First-principles data

Calculations on B on Ga's site next to F on N's site in wurtzite GaN (space group P63mc) with HSE06 yield an E(2+/0) - E_VBM of 2.70 eV and an E_CBM - E(2+/0) of 0.50 eV.
Calculations on interstitial H in CaC2 (space group I4/mmm) with HSE06 yield an E(+/0) - E_VBM of 2.54 eV and an E_CBM - E(+/0) of 0.07 eV.
With HSE06, we obtain for a silicon interstitial in CaSi2O5 (space group P-1, #2) (remark: further charges may be stable) an E(4+/2+) - E_VBM of 3.15 eV, an E_CBM - E(4+/2+) of 3.79 eV, an E(2+/+) - E_VBM of 4.03 eV, an E_CBM - E(2+/+) of 2.91 eV, an E(+/0) - E_VBM of 4.26 eV and an E_CBM - E(+/0) of 2.67 eV.
Calculations on a sulfur substitutional on phosphorus in IrP2 (space group P21/c, #14) (crystallographic site 4e, x/a = 0.34, y/b = 0.62, z/c = 0.13) with r2SCAN with HSE06 band edges (remark: further charges may be stable) yield an E(+/0) - E_VBM of 1.14 eV and an E_CBM - E(+/0) of 0.03 eV.
Calculations on an indium substitutional on carbon in 4H-SiC (Wyckoff site 2b, x = 1/3, y = 2/3, z = 0.44) with r2SCAN with HSE06 band edges (remark: further charges may be stable) yield an E(3+/2+) - E_VBM of 0.57 eV, an E_CBM - E(3+/2+) of 2.57 eV, an E(2+/+) - E_VBM of 1.16 eV, an E_CBM - E(2+/+) of 1.98 eV, an E(+/0) - E_VBM of 1.79 eV and an E_CBM - E(+/0) of 1.35 eV.
With HSE06, we obtain for N on O's site in ZrCuSiAs-type LaZnAsO (space group P4/nmm) an E(0/-) - E_VBM of 0.01 eV and an E_CBM - E(0/-) of 1.29 eV.
Calculations on an arsenic substitutional on silicon in MgSi2B12 (space group Pnma, #62) (4c site (0.42, 0.25, 0.1)) with DD-RSH-CAM yield an E(+/0) - E_VBM of 2.65 eV and an E_CBM - E(+/0) of 0.09 eV.
Calculations on aluminum on the calcium site in Ca3Al2P4 (space group C2/c, #15) (crystallographic site 4e, x/a = 0, y/b = 0.1, z/c = 0.25) with r2SCAN with HSE06 band edges yield an E(+/0) - E_VBM of 1.28 eV, an E_CBM - E(+/0) of 0.65 eV, an E(0/-) - E_VBM of 1.61 eV and an E_CBM - E(0/-) of 0.32 eV.
Calculations on a chlorine interstitial in Na6CdCl8 (space group Fm-3m, #225) with r2SCAN with HSE06 band edges yield an E(+/0) - E_VBM of 1.73 eV, an E_CBM - E(+/0) of 3.87 eV, an E(0/-) - E_VBM of 2.49 eV and an E_CBM - E(0/-) of 3.11 eV.
Calculations on an oxygen substitutional on bromine in IrTe6Br3 (space group R-3c, #167) with r2SCAN+rVV10 with HSE06 band edges (remark: further charges may be stable) yield an E(0/-) - E_VBM of 0.56 eV and an E_CBM - E(0/-) of 1.11 eV.
Calculations on Ti vacancy in Ti2Pt2SnSi (space group Pm) (site 1b at 0.63 0.5 0.88) with DD-RSH-CAM yield an E(-/2-) - E_VBM of 0.39 eV, an E_CBM - E(-/2-) of 0.83 eV, an E(2-/3-) - E_VBM of 0.54 eV, an E_CBM - E(2-/3-) of 0.68 eV, an E(3-/4-) - E_VBM of 0.65 eV and an E_CBM - E(3-/4-) of 0.57 eV.
Calculations on a tin substitutional on arsenic in RhSbAs (space group P21/c, #14) with r2SCAN with HSE06 band edges yield an E(0/-) - E_VBM of 0.01 eV and an E_CBM - E(0/-) of 0.58 eV.
With r2SCAN, we obtain for a complex of a lithium substitutional on gallium and a tin substitutional on gallium in β-Ga2O3 (space group C2/m, #12) an E(2+/+) - E_VBM of -0.06 eV, an E(+/0) - E_VBM of 0.26 eV and an E(0/-) - E_VBM of 0.46 eV.
Calculations on an oxygen interstitial in Cd2OSe (space group I-42d, #122) with HSE06 (remark: further charges may be stable) yield an E(2+/0) - E_VBM of 0.25 eV and an E_CBM - E(2+/0) of 0.58 eV.
With r2SCAN with HSE06 band edges, we obtain for Cl on S's site in skutterudite Co2Ge3S3 (space group R-3) (site 18f at 0.05 0.45 0.1) (remark: further charges may be stable) an E(+/0) - E_VBM of 1.14 eV and an E_CBM - E(+/0) of 0.05 eV.
With HSE06, we obtain for a complex of a zirconium substitutional on silicon and an oxygen vacancy defect in α-quartz SiO2 (space group P3221, #154) an E(0/-) - E_VBM of 6.76 eV and an E_CBM - E(0/-) of 1.02 eV.